Computed values

1. YNiSiN (No. 129): r2SCAN formation energy -1.25 eV/atom
2. SrPt2GaAl (No. 119), (100) slab, t_film = 10.5 Å: r2SCAN+SOC work function 3.70 eV
3. wolframite-type InVO4 (No. 13), (001) slab, t_film = 7.4 Å: PBEsol+U theoretical smallest direct gap 1.889 eV
4. Bi3InSb2Te9 (Cm), sheet, 2 layers: r2SCAN+D3(BJ) cleavage energy 0.32 J/m2
5. Si6Ge5Sn (No. 115), Sb atom occupying a Ge lattice site (SbGe) (site 3 of 3), 1 out of 20: r2SCAN+SOC (remark: doubtful: it includes the strain energy of another functional's geometry) substitution energy 0.99 eV
6. SnSSe, neutral Sn vacancy (next to 4 S and 2 Se) in a sheet, 24-atom cell: HISS electron affinity 5.06 eV
7. ordered Ba1.5Sr0.5CuSi2O7 (No. 8): r2SCAN bulk modulus 94 GPa
8. CuSbTe (Pnma): PBEsol bulk modulus 53 GPa